Calculated properties

CrWB$_{8}$ (Pmn2$_{1}$), under 12 GPa pressure by r²SCAN -> longest distance from B to its first shell of neighbours 2.242 Å, change in volume -4.186 %
Ta$_{3}$B$_{4}$ (Immm) by r²SCAN -> longest distance from B to its first shell of neighbours 1.843 Å
B$_{7}$N$_{3}$P$_{3}$As (Imm2), +2.4% axial strain in the [001] direction by r²SCAN -> longest distance from B to its first shell of neighbours 1.976 Å, mean transverse strain -0.439 %
Al$_{3}$BNP$_{3}$ (Cm), +2% biaxial strain parallel to (010) by r²SCAN -> longest distance from B to its first shell of neighbours 1.641 Å, strain normal to the (010) plane -1.004 %
CrB-type MoB, -0.8% axial strain in the [010] direction by r²SCAN -> longest distance from B to its first shell of neighbours 1.848 Å, mean transverse strain 0.225 %
V3B4 (Immm), +3% uniaxial strain along [001] by r²SCAN -> longest distance from B to its first shell of neighbours 1.769 Å, mean transverse strain -0.488 %
TaTiMn$_{4}$B$_{2}$ (Amm2), +2.4% axial strain in the [100] direction by GGA-PBEsol -> longest distance from B to its first shell of neighbours 2.493 Å, mean transverse strain -0.580 %
β-MnB by GGA-PBEsol -> longest distance from B to its first shell of neighbours 1.799 Å
TaNi$_{2}$B$_{4}$ (Immm), under 3 GPa pressure by r²SCAN -> longest distance from B to its first shell of neighbours 1.835 Å, change in volume -1.040 %
PuRuB$_{4}$ (Cmmm), +1% axial strain in the [010] direction by GGA-PBEsol (remark: not the ground state) -> longest distance from B to its first shell of neighbours 1.871 Å, mean transverse strain -0.195 %
B4N2PSb (Cm), -3% biaxial strain in the (100) plane by r2SCAN+rVV10 -> longest distance from B to its first shell of neighbours 1.516 Å, strain normal to the (100) plane 2.435 %
orthorhombic CrB by r²SCAN -> longest distance from B to its first shell of neighbours 1.770 Å